Simulation summary

Q: What does PBEsol give for Ni2In-type Mn2Sn (P6_3/mmc)?
A: The spin polarisation near the Fermi level is -16.16 %, the largest local spin magnetic moment μ_spin is 2.953 μ_B, the direction-averaged Drude plasma frequency is 3.855 eV, the intraband plasma energy for polarisation parallel to the c axis is 3.252 eV, the direction-averaged ρλ is 13.82 10⁻¹⁶ Ω m² and the ab-plane ρ × λ is 13.30 10⁻¹⁶ Ω m².

Task: estimate the MACE-MPA-0 (machine-learned potential) result for Na2NbBiO6 (R-3).
Answer: bulk modulus 118 GPa

Task: estimate the PBE result for Nb3TiN4 (P-6m2) (-3% biaxial strain in the (0001) plane, other dimensions held).
Answer: theoretical bandgap 0.00 eV

Q: What does PBEsol give for ordered W0.5Mo0.5B2 (P-3m1)?
A: The average volume per atom is 9.1 A^3/atom.